Calculations on MgZnSn2O6 (space group R3) with SevenNet-l3i5 (machine-learned potential) (remark: without LO-TO splitting) yield a highest zone-center phonon of 597 cm⁻¹.

With MACE-MPA-0+D3(BJ) (machine-learned potential), we obtain for BiLiI4 (space group C2/m, #12) a lowest optical phonon at the zone centre (negative if imaginary) of 36.65 cm⁻¹.